bcc-W(110) + 1 Cl adatom/cell, simulation cell covering 114 Å² of surface; r2SCAN meta-GGA; mean W-Cl bond length between added atoms and the substrate: 2.55 Å